DFT results

gaseous SFBr, name: bromofluorosulfur | ωB97X-D3(BJ) | harmonic wavenumber (mode 1 of 3 in ascending order): 241 cm-1 | harmonic wavenumber (mode 2 of 3 in ascending order): 468 cm-1 | harmonic wavenumber (mode 3 of 3 in ascending order): 816 cm-1
Al5W (space group P6322), Al_W-V_W pair | RPBE + transition-state theory with r2SCAN vibrations (remark: the same calculation in r2SCAN missed its lab check on diffusion in compounds; its lowest form is Al vacancy plus 2 × Al on W's site) | log10 of the defect's own diffusion coefficient in cm²/s at 300 °C (in the basal plane): -37.0
β-Si3N4(0001) (NH2: 6.0 nm⁻², NH: 6.0 nm⁻²), band of the antisymmetric Si-N stretch of NH bonded to two Si (one mode per cell) at the reacting site before the step N-H* + Hf(NEtMe)4 → N-Hf(NEtMe)3* + HNEtMe, 1.5 nm² surface cell | rev-vdW-DF2 (remark: not checked against measurements; less sure, as it couples to atoms that were held) | infrared intensity (per cell, field normal to the surface): 2.5 km/mol
isolated neutral Sr–Ta atom pair, lowest-energy electronic solution found, interaction potential in units of the bare nucleus–nucleus Coulomb energy | scalar-relativistic r2SCAN (remark: not checked against measurements; lacks spin-orbit coupling, which matters here) | screening function (1.8 Å apart): 0.000324 | screening function (2 Å apart): 0.000131 | screening function (2.2 Å apart): 3.38e-05 | screening function (2.4 Å apart): -2e-05 | screening function (2.6 Å apart): -4.93e-05